First-principles data

Compound, Space group, System, Method, Result
Cu2ZnSnS4, I-4, "Ag substituting for Zn, 1 in 4", r²SCAN, energy of substitution 1.66 eV
A15 Mo3Pt, Pm-3n, -, WC, density of states N(E) averaged over approximately EF ± 0.4 eV 1.014 states/eV per atom